* Hg2SSe (P3m1): r2SCAN meta-GGA calculated band gap 0.00 eV
* Al4GaP4As (Imm2): HSE06 hybrid DFT calculated band gap 2.18 eV
* Mg2Rh (P-3m1): HSE06 hybrid DFT calculated band gap 0.00 eV
* Cd2ZnSeTe2 (P3m1): HSE12 calculated band gap 1.60 eV
* CaMnF6 (R-3), +1% biaxial strain in the (0001) plane: HSE06 hybrid DFT calculated band gap 5.62 eV
* chalcopyrite AgGaSe2 (I-42d): HSE06 hybrid DFT calculated band gap 1.42 eV [expt.: band gap 1.8 eV (chalcopyrite, 298 K, direct)]
* TaVCu6Zn4 (I4/mmm), +1.2% shear strain between [110] and [001]: HISS (remark: doubtful: it relaxed to a cell whose proportions differ from the given one's by over 8%) calculated band gap 0.00 eV
* AgCdIrH6 (F-43m), on the lattice of NaCdIrH6: HSE06 hybrid DFT calculated band gap 3.54 eV
* YAgGa2Al (I-4m2): r2SCAN meta-GGA calculated band gap 0.00 eV
* YScIn2N4 (Pmm2), -3% uniaxial strain along [001]: DD-RSH-CAM calculated band gap 2.57 eV
* Mg2ZnN2 (I4/mmm), at 16 GPa: r²SCAN+D3(BJ) calculated band gap 0.38 eV
* BPO4 (F-43m): DFT (PBEsol) calculated band gap 6.09 eV